First-principles data

With r2SCAN+rVV10, we obtain for a neutral Re-on-Se antisite (site 2 of 4) in Nb2MoReSe8 (Pmm2) (relative to the pure elements, supercell of 24 atoms) a formation energy of 4.6 eV. With PET-OMat-S (machine-learned potential), we obtain for a neutral Al-on-Mg antisite (14-fold site) in Mg3Sc4Al (P4/mmm) (32-atom cell, from the pure elements) a formation energy of -0.9 eV. With SevenNet-0 (machine-learned potential), we obtain for a neutral Ge vacancy in NbWGeSi3 (P4mm) (24-atom cell, from the pure elements) a formation energy of 1.0 eV. With DFT-PBEsol, we obtain for a neutral S vacancy in NiTeS2 (R-3m) (28-atom cell, from the pure elements) (remark: doubtful: a reported test of magnetic order or of stability may not show what is said of it) a formation energy of 0.9 eV. Calculations on a neutral Cd vacancy in Pb4Cd2Se5Te (P-3m1) (relative to the pure elements, supercell of 36 atoms) with DFT-HSE06 (remark: doubtful: it includes the strain energy of another functional's geometry) yield a formation energy of 2.4 eV. With DFT (LDA), we obtain for a neutral Pb-on-Ge antisite (site 2 of 3) in PbGe4O9 (C2) (relative to the pure elements, supercell of 28 atoms) (remark: doubtful: it includes the strain energy of another functional's geometry) a formation energy of 3.0 eV. With MS-B86bl, we obtain for a neutral S vacancy (4-fold site) in RbAlS2 (C2) (relative to the pure elements, supercell of 32 atoms) (remark: doubtful: it includes the strain energy of another functional's geometry) a formation energy of 3.3 eV. Calculations on a neutral Cu-on-Ag antisite (site 2 of 4) in Ag7Cu2 (C2/m) (in the copper-rich limit, using a cell of 27 atoms) with OFR2 (remark: doubtful: it includes the strain energy of another functional's geometry) yield a formation energy of 0.4 eV. With DFT (LDA), we obtain for a neutral As vacancy (site 4 of 5) in In5Al3P3As5 (Pm) (32-atom cell, from the pure elements) (remark: doubtful: it includes the strain energy of another functional's geometry) a formation energy of 3.5 eV. Calculations on a neutral S vacancy (site 2 of 3) in NaAlP2S6 (Fdd2) (relative to the pure elements, supercell of 40 atoms) with TM (remark: doubtful: it includes the strain energy of another functional's geometry) yield a formation energy of 1.7 eV. Calculations on a neutral C vacancy in Ti2VCN2 (I4mm) (relative to the pure elements, supercell of 30 atoms) with DFT-PBEsol yield a formation energy of 0.8 eV. With DFT (LDA), we obtain for a neutral Zn-on-Si antisite in Y3PdZn3Si2 (P31m) (relative to the pure elements, supercell of 27 atoms) (remark: doubtful: it includes the strain energy of another functional's geometry) a formation energy of 1.0 eV. Calculations on a neutral Sc interstitial in Sc3Pd2NiSn3 (P-62m) (relative to the pure elements, supercell of 27 atoms) with DFT-HSE06 (remark: doubtful: it includes the strain energy of another functional's geometry) yield a formation energy of 3.8 eV. With DFT-PBEsol, we obtain for a neutral Y vacancy in MgY2In9 (P4/mmm) (relative to the pure elements, supercell of 24 atoms) a formation energy of 2.3 eV. With DFT-HSE06, we obtain for a neutral F vacancy (site 1 of 3) in AgRhF5 (C2/c) (relative to the pure elements, supercell of 28 atoms) (remark: doubtful: it includes the strain energy of another functional's geometry) a formation energy of 3.2 eV. Calculations on a neutral In vacancy (site 1 of 3) in In5Al (Cmmm) (in the aluminum-rich limit, using a cell of 36 atoms) with DFT-PBEsol (remark: doubtful) yield a formation energy of 0.2 eV.